DFT results

Q: What does r2SCAN+rVV10 give for layer-ordered wurtzite AlN with La on 8.33% of cation sites, filling one basal plane after the next adjacent one (Al<sub>44</sub>La<sub>4</sub>N<sub>48</sub> supercell, cell shape and volume relaxed to zero stress)?
A: The mean Born effective charge of Al (perpendicular to c) is 2.58 e, the mean Born effective charge of Al (along c) is 2.74 e, the mean Born effective charge of La (perpendicular to c) is 3.93 e, the mean Born effective charge of La (along c) is 3.43 e, the mean Born effective charge of N (perpendicular to c) is -2.69 e and the mean Born effective charge of N (along c) is -2.80 e.

Q: What does r2SCAN+rVV10 give for wurtzite-type AlN with zinc substituted on 8.33% and hafnium on 8.33% of the cation sites ((0001) film, +1% epitaxial strain, one Al<sub>40</sub>Zn<sub>4</sub>Hf<sub>4</sub>N<sub>48</sub> SQS supercell)?
A: The mean Born effective charge of Al (perpendicular to c) is 2.58 e, the mean Born effective charge of Al (along c) is 2.75 e, the mean Born effective charge of Zn (perpendicular to c) is 1.83 e, the mean Born effective charge of Zn (along c) is 1.99 e, the mean Born effective charge of Hf (perpendicular to c) is 3.49 e and the mean Born effective charge of Hf (along c) is 4.25 e.

Task: estimate the r2SCAN+rVV10 result for wurtzite-type AlN with magnesium substituted on 6.25% and tungsten on 2.08% of the cation sites (zero stress, one Al<sub>44</sub>Mg<sub>3</sub>WN<sub>48</sub> special quasirandom structure (SQS)).
Answer: mean Born effective charge of Al (perpendicular to c) 2.56 e, mean Born effective charge of Al (along c) 2.71 e, mean Born effective charge of Mg (perpendicular to c) 1.79 e, mean Born effective charge of Mg (along c) 2.02 e, mean Born effective charge of W (perpendicular to c) 3.37 e and mean Born effective charge of W (along c) 4.51 e

Q: What does r2SCAN+rVV10 give for monoclinic (P21/c) ZrO2 with Al on 18.8% of the cation sites and compensating vacancies on 4.69% of the O sites (stress-free, one quasi-random Zr26Al6O61 cell)?
A: The mean Born effective charge of Al is 3.25 e, the mean Born effective charge of Zr is 5.16 e and the mean Born effective charge of O is -2.52 e.